NF₃ adsorbate on a bare silicon (100) substrate, p(2×2) buckled-dimer surface (coverage 0.85 per nm², reacted: split into N (on Si) and 3 × F (on Si), 3 F-N bonds opened) was studied in ωB97M-V//r2SCAN+rVV10 (remark: the same calculation in r2SCAN+rVV10 missed its lab check; other products may be lower), where its reactive adsorption energy from the gas (negative if exothermic) equals -13.91 eV.
Within optB88-vdW//rev-vdW-DF2, the surface reaction CH₃C(CH₂)NH₂_ads → CH₂C(CH₂)NH₂_ads + H_ads on single-crystal Cu(111) (remark: the same calculation in rev-vdW-DF2 missed its lab check) is found to have an activation barrier from the adsorbed reactant of 1.23 eV and an energy of the transition state relative to the gas-phase reactant of 0.32 eV.